rhombohedral Sn2Ge5Te7 in R-3m, #166 (-1% [0001] uniaxial strain) was studied in DFT (LDA), where its theoretical E_gap equals 0.16 eV.
Within hybrid DFT (HSE06), tetragonal HfMn2As2 in I4/mmm, #139 (+1% (110) biaxial strain, out-of-plane dimension fixed) is found to have a theoretical E_gap of 0.00 eV.
Within HSE12, NbPdSi in Pnma (+2% biaxial strain in the (001) plane, other dimensions held) is found to have a theoretical E_gap of 0.00 eV.
Within LDA+U, LiLa2FeO6 in R-3 (-1.5% uniaxial strain along [0001]) (remark: not the ground state) is found to have a theoretical E_gap of 1.03 eV.